Simulation summary

tetragonal (P42/nmc) Hf0.5Zr0.5O2 with Sn on 6.25% of the cation sites (clamped to the polar phase's (001) plane at 0% biaxial strain, in its own lowest orientation, one quasi-random Hf15Zr15Sn2O64 cell) was studied in DFT-PBEsol (remark: the same calculation in r2SCAN+rVV10 missed its lab check), where its orientationally averaged static dielectric constant, clamped cell equals 70.8, its static permittivity normal to the film at fixed strain, with its fourfold axis in the film's plane equals 99.0, its lowest eigenvalue of the clamped static dielectric tensor equals 18.5, its middle principal static relative permittivity at fixed strain equals 91.4 and its ε_max^S (static, largest principal value) equals 102.3.